Computed values

When Tm2Zn17 in R-3m is calculated with r²SCAN, the E_form is -0.27 eV atom⁻¹. When SrCuO2(O2) in P-1 is calculated with r2SCAN+U, the magnetization M is 0.00 μB per atom.